Cu<sub>5</sub>CoSn<sub>2</sub> [Pmm2, #25] | BLYP | volume: 15 Å³ per atom
SnVGe<sub>2</sub> [Pmm2, #25] | PBEsol | lowest optical phonon at the zone centre (negative if imaginary): -106.9 cm⁻¹